DFT results

[HSE06 hybrid DFT] CuNi2(PO4)2 in P21/c, (010) surface, ending in O (out of PO2) over PO (out of PO2), Ni, O, O, Cu, O, O, Ni and PO2, from the bulk band edges: electron affinity χ = 6.84 eV
[HSE06 hybrid DFT] Al₂Te₅(2 0 -1) in #12, terminated by Te over Te and Al, from the bulk band edges: electron affinity χ = 3.69 eV